## TaCo2B4(015) slab (Immm), no spin
r²SCAN results
work function: 4.70 eV

## ScNi4Au (F-43m)
r²SCAN results
shear modulus: 85 GPa
Young's modulus: 219 GPa

## Ca3Ni3Zn (Cmcm), (010) surface, no spin
r2SCAN+rVV10 results
surface energy: 0.88 J/m²

## inverse spinel FeGa2O4(211) slab (Imma)
r²SCAN results
work function: 4.57 eV